First-principles data

With r²SCAN+rVV10, we obtain for Pb3TiZr2O9 (No. 65) (pressure: 6 GPa) (remark: doubtful) a hole conductivity effective mass (directional harmonic mean) of 0.481 m₀.
With HSE06@PBE, we obtain for Pb2SiSe4 (P21/c) (+1% uniaxial strain along [001]) a calculated minimum vertical band gap of 2.326 eV.